Simulation summary

DFT (r2SCAN) predicts that Sn on Si's site next to interstitial H in alpha-quartz SiO2 (space group P3221) (charge -1, C1 symmetry, local vibrational mode: the 2nd highest of 2, a bend or wag of H across its bond to O, in a phonon gap) (remark: its lab check passed, but had no case like this; less sure, as it changed much in a smaller cell) has a ν_harm of 991 cm⁻¹ and a harmonic LVM frequency with one ¹⁶O located 0.99 Å from the defect H replaced by ¹⁸O of 974 cm⁻¹.
r2SCAN+rVV10 predicts that the band of the bend of SiH bonded to three Si (2 modes per cell) at the reacting site after the step GeH4(g) → GeH3* + H* (at an adatom and the nearest rest atom (bare Si and bare Si)) on clean Si(111)-2×2 with adatoms (lateral cell size 1.5 nm²) (remark: the product may have lower forms) has an intensity-weighted average harmonic wavenumber of 627 cm⁻¹ and a ν̃_harm with H replaced by ²H of 468 cm⁻¹.